Calculated properties

HoVO4 [I41/amd] / r²SCAN+rVV10 (remark: 4f moments left out) / magnetic moment per atom: 0.00 Bohr magnetons per atom
KMgSb [P63/mmc] / r²SCAN+rVV10 / magnetic moment per atom: 0.00 Bohr magnetons per atom
Mg3Ta2O8 [C2/c] / DFT-r2SCAN / magnetic moment per atom: 0.00 Bohr magnetons per atom
Li2Cu5Si4O14 [P-1] / r²SCAN+U / magnetic moment per atom: 0.00 Bohr magnetons per atom
Ba7SnNb4V4O24 [C2] / DFT-HSE06 / magnetic moment per atom: 0.00 Bohr magnetons per atom
triclinic Ag$_{3}$BiTe$_{4}$ [P$\bar{1}$, No. 2] / r²SCAN+rVV10 / magnetic moment per atom: 0.00 Bohr magnetons per atom
rhombohedral Co$_{2}$Ir$_{3}$ [R$\bar{3}$m, No. 166] / DFT-r2SCAN / magnetic moment per atom: 0.00 Bohr magnetons per atom
tetragonal Ca$_{5}$Si$_{3}$ [I4/mcm, No. 140] / DFT-PBEsol / magnetic moment per atom: 0.00 Bohr magnetons per atom
cubic Rh$_{3}$Si$_{7}$ [Im$\bar{3}$m, No. 229] / DFT-r2SCAN / magnetic moment per atom: 0.00 Bohr magnetons per atom
monoclinic Sr$_{2}$Mg(PO$_{4}$)$_{2}$ [P2$_{1}$/c, No. 14] / DFT-r2SCAN / magnetic moment per atom: 0.00 Bohr magnetons per atom
orthorhombic ZrIrAl [Amm2, No. 38] / DFT-r2SCAN / magnetic moment per atom: 0.00 Bohr magnetons per atom
monoclinic Pb$_{7}$CuGa$_{16}$Te$_{16}$Se$_{16}$ [C2, No. 5] / DFT-PBEsol / magnetic moment per atom: 0.00 Bohr magnetons per atom
orthorhombic Y$_{2}$Ni$_{2}$Au [Cmmm, No. 65] / DFT-r2SCAN / magnetic moment per atom: 0.00 Bohr magnetons per atom
rhombohedral CoMnN$_{2}$ [R3m, No. 160] / DFT-r2SCAN / magnetic moment per atom: 0.00 Bohr magnetons per atom
tetragonal ZnGa$_{2}$SiAs$_{4}$ [I$\bar{4}$2m, No. 121] / r²SCAN+rVV10 / magnetic moment per atom: 0.00 Bohr magnetons per atom
monoclinic Sc$_{3}$SiTe$_{2}$ [C2/m, No. 12] / r²SCAN+rVV10 / magnetic moment per atom: 0.00 Bohr magnetons per atom
CuMg2AlSe4 [I-4] / DFT-r2SCAN / magnetic moment per atom: 0.00 Bohr magnetons per atom
orthorhombic Pd$_{7}$Se$_{4}$ [P2$_{1}$2$_{1}$2, No. 18] / DFT-r2SCAN / magnetic moment per atom: 0.00 Bohr magnetons per atom
monoclinic Ge$_{23}$SiO$_{48}$ [C2, No. 5] / r²SCANh / magnetic moment per atom: 0.00 Bohr magnetons per atom
triclinic Cd$_{8}$Zn$_{3}$PdTe$_{12}$ [P1, No. 1] / r²SCAN+rVV10 / magnetic moment per atom: 0.00 Bohr magnetons per atom
monoclinic Bi(TeO$_{3}$)I [P2$_{1}$/c, No. 14] / r²SCAN+D4 / magnetic moment per atom: 0.00 Bohr magnetons per atom
monoclinic VSiO$_{3}$ [C2/c, No. 15] / DFT-HSE06 / magnetic moment per atom: 0.00 Bohr magnetons per atom
triclinic Ba$_{4}$Sn$_{11}$OsO$_{16}$ [P1, No. 1] / DFT-r2SCAN (remark: the magnetic order is undecided) / magnetic moment per atom: 0.06 Bohr magnetons per atom
monoclinic ReSb$_{7}$As$_{24}$Te$_{48}$ [Cm, No. 8] / r²SCAN+rVV10 (remark: the magnetic order is undecided) / magnetic moment per atom: 0.03 Bohr magnetons per atom